Simulation summary

| crystal | symmetry | system | theory | result |
|---|---|---|---|---|
| cubic carbon (C) | Fd-3m | Zr_C defect, charge -1, spin 1/2, about D2d symmetry, nucleus: C with 4 C at 1.53 to 1.57 Å, 2.96 Å from the atom with the most spin, mean of 8 alike | HSE06 | carbon-13 contact hyperfine coupling 6.09 MHz; anisotropic ¹³C HFC A_aniso (A∥ = A_iso + 2A_aniso) 0.45 MHz; Voronoi atomic spin population ρ 0.009 electrons; s-orbital spin population in the atom's PAW sphere 0.001 electrons; PAW-sphere p spin population of the atom -0.001 electrons |
| 4H-silicon carbide | P6₃mc | Sc_Si defect, 4H polytype, charge 0, spin 1/2, on the quasi-cubic site of Si, about Cs symmetry, nucleus: C with 4 Si at 1.87 to 1.90 Å, 2.82 Å from the atom with the most spin, mean of 2 alike | DD-PBE0 on HSE06 geometries | carbon-13 contact hyperfine coupling 9.33 MHz; anisotropic ¹³C HFC A_aniso (A∥ = A_iso + 2A_aniso) 7.73 MHz; Voronoi atomic spin population ρ 0.068 electrons |